DFT results

1. α-In<sub>2</sub>Se<sub>3</sub>-type In<sub>2</sub>S<sub>3</sub> monolayer, at +4% biaxial strain, in a form with sixfold metals and the middle anion centred (AbCaB), on the polar form's lattice: r²SCAN+rVV10 (remark: not checked against measurements) energy relative to the polar form 189.84 meV per 5-atom cell
2. single-layer In<sub>2</sub>Se<sub>3</sub> (α-In<sub>2</sub>Se<sub>3</sub> prototype), at +1% biaxial strain, in a form with sixfold metals and the middle anion moved along a lattice vector, on the polar form's lattice: PBEsol (remark: not checked against measurements) energy relative to the polar form 26.67 meV per 5-atom cell
3. α-In<sub>2</sub>Se<sub>3</sub>-type Ga<sub>2</sub>S<sub>3</sub> monolayer, in a form that is polar, but stacked as AbBaC, on its own relaxed lattice: r²SCAN+rVV10 (remark: not checked against measurements) energy relative to the polar form 5.47 meV per 5-atom cell
4. α-In<sub>2</sub>Se<sub>3</sub>-type Ga<sub>2</sub>Se<sub>3</sub> monolayer, at +4% biaxial strain, in a form with sixfold metals and the middle anion moved along a lattice vector, on the polar form's lattice: PBEsol (remark: not checked against measurements) energy relative to the polar form 20.81 meV per 5-atom cell